surface reaction CH2CHCHCO_ads → CHCHCHCO_ads + H_ads on single-crystal Ru(0001); optB88-vdW//rev-vdW-DF2 (remark: the same calculation in rev-vdW-DF2 missed its lab check); energy barrier for the surface reaction from the adsorbed initial state 0.54 eV; E_TS − E(gas-phase reactant) -2.63 eV